Relaxed structures from a DFT study of interstitial H near the interface of HfO2 on GaN(0001)

They can include metastable forms and reference structures, such as a clean host or a free molecule. Learned potentials proposed many of the starting structures, and made any amorphous part.

A periodic cell (Ga75H5Hf36N75O73, net moment 1 μB), relaxed in r2SCAN:
264
Lattice="11.4785 0 0 -0.4415 11.47 0 0.3635 -0.1144 23.3649" pbc="T T T"
N 6.723 0.42 0.065
N 8.952 2.609 0.079
N 5.771 3.392 0.077
N 2.564 3.977 0.12
N 10.982 4.727 0.139
N 4.89 6.381 0.114
N 1.839 7.027 0.135
N 10.254 7.871 0.079
N 0.999 10.256 0.087
N 0.581 1.604 0.162
N 7.003 8.633 0.188
N 4.166 9.346 0.195
N 8.014 5.637 0.254
N 9.336 10.931 0.302
N 3.674 0.983 0.356
Ga 4.365 4.576 0.724
Ga 0.559 8.43 0.684
Ga 8.821 9.079 0.7
Ga 2.804 10.598 0.748
Ga 8.488 0.85 0.769
Ga 10.736 2.92 0.81
Ga 7.545 3.792 0.773
Ga 1.261 5.269 0.799
Ga 9.839 6.109 0.814
Ga 5.842 10.074 0.823
Ga 5.399 1.633 0.855
Ga 2.254 2.203 0.898
Ga 6.635 6.86 0.934
Ga 3.555 7.612 0.881
Ga -0.33 11.396 0.963
N 8.478 0.769 2.736
N 7.582 3.824 2.743
N 4.448 4.583 2.717
N 0.521 8.401 2.691
N 8.891 9.142 2.704
N 2.738 10.672 2.743
N 5.39 1.548 2.789
N 2.277 2.264 2.828
N 10.688 3.011 2.779
N 1.364 5.327 2.76
N 9.785 6.11 2.768
N 6.673 6.863 2.837
N 3.585 7.63 2.809
N 5.834 9.981 2.78
N -0.364 11.423 2.861
Ga 6.722 0.277 3.413
Ga 3.619 0.983 3.394
Ga 8.911 2.543 3.393
Ga 5.804 3.344 3.383
Ga 2.702 4.068 3.4
Ga 11.092 4.811 3.405
Ga 8.029 5.598 3.418
Ga 4.895 6.344 3.42
Ga 1.805 7.115 3.391
Ga 10.234 7.904 3.369
Ga 7.141 8.674 3.399
Ga 4.067 9.426 3.394
Ga 0.991 10.146 3.412
Ga 9.32 10.918 3.393
Ga 0.512 1.754 3.453
N 3.614 0.998 5.344
N 5.818 3.325 5.337
N 10.232 7.897 5.343
N 9.342 10.934 5.348
N 6.717 0.247 5.358
N 0.511 1.768 5.392
N 8.915 2.54 5.356
N 2.717 4.076 5.358
N 11.105 4.83 5.369
N 8.026 5.606 5.368
N 4.923 6.367 5.364
N 1.828 7.124 5.356
N 7.146 8.659 5.359
N 4.063 9.415 5.355
N 0.968 10.168 5.369
Ga 5.384 1.525 5.947
Ga 11.55 -0.026 5.988
Ga 8.483 0.75 5.99
Ga 2.289 2.278 5.972
Ga 10.675 3.053 6.019
Ga 7.591 3.817 5.982
Ga 4.487 4.588 5.982
Ga 1.391 5.347 6.005
Ga 9.793 6.119 6.001
Ga 6.691 6.881 5.998
Ga 3.596 7.639 5.995
Ga 0.51 8.39 6.013
Ga 8.907 9.16 6.011
Ga 5.824 9.929 5.998
Ga 2.737 10.684 5.987
N 11.552 -0.007 7.944
N 8.496 0.74 7.939
N 5.393 1.515 7.882
N 2.294 2.282 7.917
N 7.607 3.814 7.934
N 4.502 4.594 7.924
N 2.735 10.688 7.936
N 10.694 3.062 7.99
N 1.399 5.353 7.973
N 9.79 6.12 7.965
N 6.689 6.884 7.96
N 3.601 7.64 7.957
N 0.51 8.392 7.974
N 8.912 9.168 7.972
N 5.824 9.925 7.959
Ga 6.715 0.255 8.541
Ga 3.635 1.015 8.524
Ga 5.821 3.294 8.505
Ga 2.744 4.062 8.537
Ga 0.549 1.762 8.586
Ga 8.917 2.519 8.563
Ga 11.11 4.864 8.623
Ga 8.017 5.612 8.58
Ga 4.923 6.373 8.608
Ga 1.85 7.137 8.622
Ga 10.218 7.896 8.641
Ga 7.153 8.658 8.628
Ga 4.055 9.416 8.596
Ga 0.958 10.194 8.557
Ga 9.367 10.941 8.631
N 3.657 1.026 10.448
N 5.832 3.278 10.422
N 6.731 0.269 10.476
N 8.928 2.501 10.532
N 2.778 4.05 10.474
N 7.996 5.606 10.53
N 0.956 10.209 10.493
N 0.58 1.774 10.566
N 11.119 4.877 10.629
N 4.9 6.37 10.577
N 1.85 7.139 10.61
N 10.215 7.897 10.6
N 7.152 8.666 10.597
N 4.053 9.432 10.57
N 9.386 10.947 10.601
Ga 7.57 3.794 11.005
Ga 5.408 1.529 11.142
Ga 2.383 2.283 11.12
Ga 10.699 3.053 11.061
Ga 4.546 4.537 11.105
Ga 1.48 5.296 11.118
Ga 0.501 8.456 11.117
Ga 5.832 9.985 11.123
Ga 2.724 10.741 11.075
Ga 11.593 -0.017 11.24
Ga 8.464 0.701 11.166
Ga 6.674 6.887 11.21
Ga 9.72 6.136 11.286
Ga 3.623 7.673 11.291
Ga 8.911 9.17 11.352
O 5.283 1.453 12.945
O 10.631 2.848 12.927
O 7.516 3.598 12.86
O 4.789 4.182 12.921
O 1.963 5.208 12.945
H 8.886 9.257 12.903
O 2.527 11.021 12.864
O 2.48 2.4 13.023
O 6.425 6.685 13.049
O 0.647 8.628 12.992
O 5.825 10.464 12.973
O 0.337 0.06 13.117
O 8.366 0.672 13.107
O 9.279 6.263 13.062
O 3.355 7.679 13.198
H 5.384 9.583 13.197
Hf 8.869 2.492 13.889
Hf 1.457 6.994 13.905
Hf 0.694 1.89 13.978
Hf 6.453 4.902 14.102
Hf 3.941 0.825 14.166
Hf 3.269 4.268 14.287
Hf 1.25 10.167 14.341
Hf 5.106 7.704 14.358
O 4.666 5.781 14.702
O 11.362 5.927 14.704
Hf 6.956 11.174 14.695
O 6.638 9.063 14.905
O 8.741 4.141 15.04
Hf 9.354 6.184 15.005
O 1.901 0.772 15.146
O 3.121 10.389 15.139
O 1.457 3.345 15.235
O 10.451 1.842 15.347
O 2.358 5.863 15.417
O 3.961 2.528 15.459
O 1.392 8.238 15.495
O 5.577 0.402 15.554
O 7.796 1.704 15.561
O 7.321 6.401 15.585
O 11.321 10.149 15.783
O 6.077 4.036 15.872
O 8.555 10.652 15.869
O 9.629 7.92 16.212
O 4.221 8.283 16.206
Hf 0.639 4.891 16.318
Hf 7.721 8.755 16.589
Hf 10.711 0.154 16.675
Hf 5.984 2.186 16.765
O 9.91 5.205 16.823
Hf 4.196 10.338 16.833
Hf 9.289 3.088 16.91
Hf 2.513 2.186 17.038
Hf 2.894 7.027 17.058
O 6.233 10.152 17.118
Hf -0.048 8.557 17.163
O 2.385 4.335 17.381
O 4.611 5.808 17.354
O 0.829 1.191 17.544
Hf 6.636 5.428 17.457
O 0.653 6.533 17.517
O 11.316 3.579 17.617
O 3.55 0.466 17.688
O 7.517 3.381 17.682
O 6.829 7.484 17.929
O 1.981 8.824 17.901
O 9.771 1.4 18.028
O 4.389 2.771 18.121
O 10.637 10.19 18.176
O 6.121 0.882 18.386
O 8.197 9.519 18.623
Hf 3.789 4.662 18.834
Hf 10.355 5.588 18.828
O 8.381 5.778 18.789
O 4.411 9.803 18.834
O 3.021 6.657 19.115
O 10.39 7.628 19.098
Hf 11.5 2.252 19.2
Hf 6.386 10.516 19.153
O 2.073 2.743 19.341
O 5.835 4.792 19.268
Hf 4.309 1.053 19.646
O 10.033 3.705 19.64
Hf 7.919 7.568 19.701
Hf 2.836 8.9 19.717
Hf 9.64 10.444 19.926
O 11.384 0.544 20.305
O 2.364 10.721 20.332
O 8.353 0.122 20.403
O 6.446 8.893 20.432
O 5.519 2.448 20.714
O 5.705 -0.01 20.752
O 1.322 5.104 20.799
O 1.347 7.878 20.857
O 3.876 4.659 20.977
O 10.022 5.891 21.045
O 9.036 8.734 20.997
O 4 7.906 21.115
Hf 6.134 4.364 21.182
O 6.88 6.427 21.167
O 11.18 9.836 21.202
O 2.936 1.471 21.317
O 11.62 2.828 21.293
O 7.911 3.374 21.265
Hf 10.836 7.804 21.284
Hf 2.637 6.41 21.428
Hf 7.086 1.292 21.47
Hf 2.086 3.321 21.47
Hf 1.435 -0.076 21.595
Hf 9.959 3.918 21.67
Hf 5.779 8 22.052
H 8.266 5.764 22.628
H 3.982 0.976 22.703
H 9.792 10.825 22.654

A periodic cell (Ga75H5Hf36N75O73, charge +1), relaxed in r2SCAN:
264
Lattice="11.4785 0 0 -0.4415 11.47 0 0.3635 -0.1144 23.3649" pbc="T T T"
N 6.724 0.418 0.065
N 0.576 1.591 0.147
N 8.945 2.6 0.053
N 5.78 3.382 0.064
N 2.565 3.977 0.109
N 10.977 4.726 0.123
N 4.895 6.377 0.103
N 1.838 7.027 0.14
N 10.258 7.872 0.081
N 1.002 10.252 0.096
N 7.007 8.633 0.197
N 4.17 9.342 0.202
N 8.015 5.635 0.253
N 9.333 10.925 0.308
N 3.671 0.976 0.354
Ga 4.371 4.566 0.718
Ga 0.558 8.431 0.699
Ga 8.823 9.076 0.712
Ga 8.487 0.843 0.772
Ga 10.729 2.911 0.791
Ga 7.551 3.786 0.769
Ga 1.257 5.262 0.796
Ga 9.839 6.108 0.814
Ga 5.845 10.077 0.835
Ga 2.803 10.591 0.758
Ga 5.398 1.626 0.855
Ga 2.247 2.198 0.887
Ga 6.636 6.855 0.935
Ga 3.562 7.604 0.886
Ga -0.335 11.389 0.965
N 8.469 0.755 2.739
N 7.576 3.807 2.741
N 4.443 4.565 2.712
N 0.512 8.386 2.699
N 8.884 9.128 2.713
N 2.729 10.658 2.75
N 5.381 1.533 2.789
N 2.266 2.249 2.82
N 10.676 2.995 2.767
N 1.354 5.31 2.755
N 9.777 6.094 2.769
N 6.666 6.847 2.839
N 3.578 7.612 2.812
N 5.827 9.967 2.789
N -0.375 11.41 2.863
Ga 6.713 0.265 3.418
Ga 3.61 0.972 3.394
Ga 8.903 2.526 3.398
Ga 5.797 3.326 3.385
Ga 2.694 4.051 3.394
Ga 11.081 4.791 3.403
Ga 8.021 5.578 3.42
Ga 4.889 6.324 3.419
Ga 1.794 7.097 3.39
Ga 10.223 7.886 3.375
Ga 7.133 8.657 3.403
Ga 4.058 9.41 3.397
Ga 0.978 10.133 3.414
Ga 9.31 10.904 3.398
Ga 0.5 1.741 3.451
N 3.599 0.978 5.348
N 5.803 3.295 5.343
N 10.212 7.871 5.349
N 6.701 0.225 5.364
N 0.492 1.747 5.395
N 8.897 2.512 5.365
N 2.702 4.051 5.356
N 11.086 4.802 5.37
N 8.011 5.576 5.373
N 4.909 6.337 5.365
N 1.806 7.096 5.355
N 7.13 8.633 5.364
N 4.044 9.39 5.357
N 0.945 10.145 5.371
N 9.322 10.912 5.357
Ga 8.461 0.723 6.004
Ga 5.37 1.497 5.959
Ga 2.271 2.256 5.971
Ga 10.654 3.027 6.028
Ga 7.573 3.788 5.99
Ga 4.472 4.556 5.982
Ga 1.371 5.316 6.001
Ga 9.777 6.09 6.004
Ga 6.676 6.852 5.996
Ga 3.576 7.607 5.981
Ga 0.489 8.366 6.009
Ga 8.891 9.137 6.016
Ga 5.807 9.906 5.991
Ga 2.714 10.663 5.977
Ga 11.087 11.423 5.991
N 5.378 1.473 7.904
N 2.271 2.253 7.92
N 7.58 3.774 7.948
N 4.482 4.55 7.929
N 3.568 7.593 7.945
N 2.7 10.66 7.925
N 11.521 -0.034 7.952
N 8.461 0.702 7.964
N 10.66 3.027 8.008
N 1.372 5.311 7.975
N 9.768 6.083 7.973
N 6.67 6.848 7.963
N 0.478 8.361 7.974
N 8.89 9.139 7.983
N 5.796 9.89 7.952
Ga 3.609 0.982 8.517
Ga 5.798 3.254 8.526
Ga 2.722 4.029 8.542
Ga 4.017 9.38 8.549
Ga 0.926 10.163 8.549
Ga 6.688 0.202 8.572
Ga 0.525 1.733 8.588
Ga 8.884 2.477 8.585
Ga 11.085 4.828 8.635
Ga 7.997 5.569 8.579
Ga 4.898 6.332 8.586
Ga 1.81 7.098 8.602
Ga 10.189 7.859 8.647
Ga 7.126 8.63 8.611
Ga 9.34 10.912 8.649
N 3.628 0.984 10.444
N 6.692 0.173 10.539
N 5.803 3.225 10.456
N 2.761 4.015 10.486
N 7.971 5.553 10.535
N 3.988 9.378 10.5
N 0.915 10.175 10.49
N 0.556 1.746 10.572
N 8.881 2.443 10.568
N 4.872 6.33 10.561
N 1.788 7.092 10.596
N 10.175 7.852 10.615
N 7.116 8.634 10.582
N 9.357 10.915 10.63
N 11.092 4.835 10.655
Ga 7.539 3.748 11.044
Ga 2.678 10.701 11.044
Ga 5.376 1.466 11.149
Ga 2.364 2.247 11.117
Ga 10.661 3.007 11.066
Ga 4.525 4.503 11.127
Ga 1.458 5.252 11.135
Ga 6.659 6.85 11.146
Ga 0.458 8.425 11.119
Ga 5.751 9.877 11.111
Ga 11.568 -0.04 11.246
Ga 8.422 0.642 11.226
Ga 3.556 7.622 11.19
Ga 9.687 6.09 11.31
Ga 8.876 9.131 11.358
O 10.593 2.796 12.93
O 7.511 3.619 12.914
O 2.063 5.235 12.946
H 8.837 9.203 12.906
O 2.644 10.921 12.867
O 5.333 1.256 12.951
O 2.532 2.342 13.02
O 4.841 4.224 12.959
O 6.418 6.853 12.995
O 0.642 8.624 12.993
O 5.297 9.8 12.997
H 4.368 10.123 12.966
O 0.4 0.064 13.107
O 9.212 6.182 13.09
O 3.405 7.793 13.098
O 8.27 0.606 13.195
Hf 8.846 2.477 13.924
Hf 1.525 7.024 13.881
Hf 0.707 1.924 13.979
Hf 6.509 5.058 14.09
Hf 3.911 0.885 14.193
Hf 5.136 7.922 14.236
Hf 3.361 4.348 14.342
Hf 1.26 10.18 14.337
O 4.737 5.98 14.66
O 11.428 5.973 14.675
O 6.796 9.104 14.865
Hf 7.008 11.192 14.915
Hf 9.432 6.173 15.029
O 8.841 4.126 15.072
O 1.862 0.787 15.157
O 1.502 3.406 15.178
O 3.119 10.477 15.175
O 10.487 1.838 15.357
O 2.424 5.91 15.412
O 3.974 2.577 15.482
O 1.494 8.271 15.465
O 5.574 0.483 15.578
O 7.418 6.44 15.602
O 7.848 1.724 15.659
O 6.089 4.104 15.799
O -0.135 10.128 15.785
O 8.627 10.687 15.956
O 4.318 8.375 16.129
O 9.687 7.924 16.241
Hf 0.7 4.922 16.318
Hf 7.789 8.736 16.602
Hf 10.822 0.186 16.691
Hf 5.988 2.265 16.777
O 10.005 5.215 16.846
Hf 4.221 10.424 16.85
Hf 9.338 3.102 16.946
Hf 2.979 7.124 17
O 6.299 10.237 17.04
Hf 2.527 2.247 17.089
Hf 0.009 8.581 17.194
O 4.651 5.853 17.311
O 2.438 4.373 17.362
Hf 6.667 5.479 17.447
O 11.425 3.524 17.547
O 0.72 6.578 17.496
O 0.901 1.161 17.601
O 3.58 0.531 17.72
O 7.531 3.466 17.662
O 6.821 7.536 17.932
O 2.057 8.899 17.863
O 9.825 1.41 18.046
O 4.432 2.844 18.127
O 10.685 10.21 18.195
O 6.144 0.916 18.362
O 8.22 9.54 18.623
Hf 3.819 4.752 18.826
Hf 10.404 5.669 18.837
O 8.433 5.871 18.759
O 4.478 9.81 18.807
O 3.071 6.73 19.06
O 10.506 7.688 19.104
Hf 6.425 10.567 19.137
Hf 11.532 2.274 19.201
O 2.119 2.771 19.317
O 5.862 4.873 19.268
O 10.07 3.752 19.578
Hf 4.337 1.118 19.663
Hf 7.907 7.615 19.724
Hf 2.885 8.93 19.705
Hf 9.673 10.48 19.928
O 11.42 0.575 20.32
O 8.377 0.16 20.4
O 2.412 10.74 20.352
O 6.461 8.951 20.453
O 5.738 0.038 20.734
O 5.555 2.495 20.703
O 1.367 5.149 20.754
O 1.388 7.921 20.852
O 3.903 4.704 20.971
O 10.057 5.922 21.029
O 9.065 8.753 20.983
O 4.028 7.919 21.102
O 7.936 3.427 21.245
Hf 6.149 4.411 21.185
O 6.902 6.467 21.174
O 11.195 9.869 21.218
O 2.956 1.511 21.312
O 11.65 2.882 21.267
Hf 10.872 7.842 21.292
Hf 2.122 3.365 21.45
Hf 2.654 6.455 21.449
Hf 7.114 1.332 21.485
Hf 1.467 -0.058 21.609
Hf 9.975 3.949 21.642
Hf 5.792 8.033 22.066
H 8.27 5.767 22.628
H 3.991 0.966 22.702
H 9.793 10.815 22.661

A periodic cell (Ga75H5Hf36N75O73, charge -1), relaxed in r2SCAN:
264
Lattice="11.4785 0 0 -0.4415 11.47 0 0.3635 -0.1144 23.3649" pbc="T T T"
N 6.723 0.422 0.047
N 8.945 2.597 0.022
N 5.78 3.38 0.037
N 0.578 1.585 0.12
N 2.56 3.973 0.091
N 10.974 4.723 0.099
N 4.893 6.375 0.078
N 1.834 7.022 0.123
N 10.258 7.872 0.07
N 1.002 10.251 0.079
N 8.016 5.632 0.232
N 7.006 8.632 0.182
N 4.169 9.341 0.186
N 3.673 0.972 0.341
N 9.33 10.923 0.293
Ga 4.369 4.564 0.708
Ga 0.559 8.43 0.696
Ga 8.82 9.075 0.711
Ga 8.486 0.843 0.762
Ga 5.399 1.625 0.849
Ga 10.728 2.906 0.779
Ga 7.551 3.783 0.758
Ga 1.253 5.258 0.787
Ga 9.837 6.106 0.806
Ga 5.845 10.079 0.828
Ga 2.802 10.588 0.754
Ga 2.246 2.193 0.876
Ga 6.638 6.852 0.927
Ga 3.557 7.599 0.88
Ga -0.338 11.386 0.956
N 8.468 0.754 2.724
N 10.676 2.992 2.749
N 7.575 3.806 2.724
N 4.442 4.564 2.695
N 1.352 5.308 2.74
N 0.512 8.386 2.686
N 8.882 9.127 2.703
N 2.728 10.657 2.738
N 5.38 1.533 2.778
N 2.265 2.247 2.805
N 9.777 6.092 2.753
N 6.665 6.846 2.827
N 3.577 7.61 2.8
N 5.825 9.968 2.777
N -0.376 11.409 2.85
Ga 6.713 0.265 3.415
Ga 3.609 0.971 3.393
Ga 0.5 1.74 3.448
Ga 8.902 2.526 3.393
Ga 5.798 3.326 3.382
Ga 2.693 4.049 3.389
Ga 11.079 4.789 3.399
Ga 8.021 5.576 3.416
Ga 4.889 6.321 3.417
Ga 1.792 7.095 3.388
Ga 10.222 7.884 3.372
Ga 7.131 8.656 3.402
Ga 4.057 9.409 3.396
Ga 0.977 10.132 3.412
Ga 9.308 10.904 3.396
N 3.6 0.976 5.344
N 5.804 3.294 5.337
N 2.702 4.049 5.347
N 1.806 7.095 5.349
N 10.212 7.869 5.341
N 6.701 0.223 5.359
N 0.494 1.744 5.387
N 8.897 2.51 5.357
N 11.086 4.799 5.362
N 8.011 5.574 5.367
N 4.91 6.334 5.361
N 7.13 8.632 5.36
N 4.044 9.389 5.353
N 0.945 10.143 5.366
N 9.322 10.911 5.352
Ga 8.462 0.723 6.006
Ga 5.37 1.497 5.96
Ga 2.271 2.255 5.974
Ga 10.654 3.025 6.028
Ga 7.574 3.787 5.991
Ga 4.471 4.554 5.984
Ga 1.371 5.314 6.003
Ga 9.777 6.089 6.007
Ga 6.678 6.85 5.999
Ga 3.576 7.605 5.983
Ga 0.488 8.363 6.012
Ga 8.892 9.134 6.018
Ga 5.807 9.904 5.994
Ga 2.713 10.661 5.979
Ga 11.087 11.422 5.995
N 5.377 1.474 7.908
N 2.27 2.253 7.926
N 4.479 4.55 7.933
N 3.568 7.595 7.947
N 2.698 10.66 7.93
N 11.522 -0.035 7.957
N 8.46 0.702 7.968
N 10.659 3.024 8.007
N 7.579 3.775 7.952
N 1.37 5.311 7.976
N 9.768 6.084 7.976
N 6.671 6.848 7.968
N 0.475 8.359 7.979
N 8.889 9.139 7.986
N 5.795 9.891 7.955
Ga 3.608 0.981 8.52
Ga 5.798 3.256 8.531
Ga 6.688 0.202 8.576
Ga 0.524 1.734 8.595
Ga 8.886 2.479 8.591
Ga 2.719 4.032 8.552
Ga 11.084 4.825 8.645
Ga 8.001 5.57 8.589
Ga 4.898 6.332 8.59
Ga 1.81 7.095 8.609
Ga 7.127 8.63 8.615
Ga 4.017 9.38 8.553
Ga 0.924 10.158 8.557
Ga 10.186 7.857 8.657
Ga 9.34 10.91 8.653
N 6.694 0.174 10.548
N 3.63 0.983 10.452
N 5.805 3.226 10.466
N 2.762 4.018 10.502
N 3.991 9.382 10.51
N 0.915 10.167 10.504
N 0.56 1.739 10.588
N 8.882 2.439 10.581
N 7.977 5.556 10.551
N 4.877 6.331 10.57
N 1.792 7.091 10.612
N 10.169 7.851 10.634
N 7.117 8.638 10.591
N 9.358 10.912 10.642
N 11.09 4.832 10.672
Ga 7.543 3.75 11.048
Ga 2.676 10.7 11.047
Ga 2.366 2.248 11.119
Ga 10.663 3.006 11.07
Ga 4.527 4.506 11.135
Ga 6.661 6.853 11.145
Ga 0.456 8.414 11.134
Ga 5.752 9.879 11.117
Ga 8.424 0.642 11.228
Ga 5.379 1.467 11.151
Ga 1.452 5.254 11.161
Ga 3.56 7.623 11.191
Ga 11.57 -0.045 11.254
Ga 9.694 6.087 11.341
Ga 8.875 9.133 11.366
O 10.592 2.795 12.946
O 7.515 3.616 12.928
H 8.827 9.211 12.918
O 2.647 10.924 12.877
O 5.336 1.264 12.959
O 2.549 2.326 13.034
O 4.865 4.234 12.977
O 2.111 5.225 12.971
O 6.409 6.872 13.004
O 0.648 8.644 13.013
O 5.296 9.817 13.017
H 4.367 10.138 12.973
O 0.404 0.063 13.128
O 9.154 6.167 13.123
O 3.399 7.805 13.113
O 8.268 0.6 13.219
Hf 8.845 2.472 13.929
Hf 1.525 7.016 13.865
Hf 0.715 1.927 13.974
Hf 6.528 5.077 14.083
Hf 3.91 0.89 14.19
Hf 5.128 7.934 14.236
Hf 1.262 10.178 14.342
Hf 3.39 4.361 14.363
O 4.747 5.995 14.677
O 11.426 5.962 14.678
O 6.795 9.101 14.874
Hf 7.01 11.189 14.921
Hf 9.438 6.161 15.047
O 8.848 4.118 15.091
O 1.859 0.797 15.178
O 1.518 3.405 15.181
O 3.116 10.483 15.188
O 10.487 1.831 15.364
O 2.421 5.914 15.422
O 3.986 2.572 15.5
O 1.488 8.259 15.474
O 5.576 0.485 15.579
O 7.428 6.448 15.629
O 7.848 1.722 15.676
O 6.094 4.113 15.794
O -0.138 10.12 15.787
O 8.629 10.677 15.962
O 4.317 8.387 16.141
Hf 0.705 4.914 16.318
O 9.687 7.918 16.254
Hf 7.785 8.727 16.605
Hf 10.826 0.184 16.683
Hf 5.982 2.273 16.768
O 10.02 5.193 16.865
Hf 4.225 10.439 16.853
Hf 9.338 3.095 16.957
Hf 2.976 7.137 16.994
O 6.301 10.236 17.046
Hf 2.508 2.244 17.087
Hf 0.007 8.579 17.197
O 4.649 5.856 17.306
O 2.44 4.372 17.366
Hf 6.665 5.481 17.449
O 11.453 3.475 17.509
O 0.707 6.568 17.51
O 0.905 1.124 17.618
O 3.576 0.535 17.722
O 7.526 3.472 17.667
O 6.806 7.541 17.942
O 2.045 8.901 17.869
O 9.823 1.397 18.05
O 4.431 2.848 18.131
O 10.68 10.207 18.194
O 6.136 0.913 18.35
O 8.215 9.541 18.626
O 8.436 5.888 18.75
Hf 3.82 4.759 18.821
Hf 10.41 5.69 18.84
O 4.474 9.813 18.807
O 3.073 6.739 19.052
O 10.505 7.706 19.103
Hf 6.421 10.57 19.141
Hf 11.532 2.266 19.193
O 2.115 2.752 19.305
O 5.859 4.885 19.27
O 10.079 3.759 19.548
Hf 4.335 1.133 19.656
Hf 7.899 7.621 19.728
Hf 2.88 8.935 19.706
Hf 9.671 10.481 19.924
O 11.409 0.578 20.326
O 8.373 0.164 20.394
O 2.412 10.744 20.353
O 6.453 8.955 20.453
O 5.736 0.05 20.728
O 5.558 2.505 20.691
O 1.375 5.146 20.724
O 1.384 7.917 20.841
O 3.899 4.702 20.963
O 10.062 5.926 21.016
O 9.063 8.758 20.984
O 4.022 7.921 21.094
O 11.646 2.888 21.25
O 7.937 3.44 21.224
Hf 6.146 4.421 21.193
O 6.905 6.47 21.166
O 11.199 9.871 21.205
O 2.958 1.518 21.303
Hf 10.871 7.849 21.295
Hf 2.12 3.367 21.446
Hf 2.655 6.454 21.441
Hf 7.114 1.346 21.48
Hf 1.465 -0.052 21.611
Hf 9.976 3.949 21.632
Hf 5.784 8.037 22.073
H 8.27 5.77 22.609
H 9.786 10.814 22.645
H 3.998 0.96 22.689
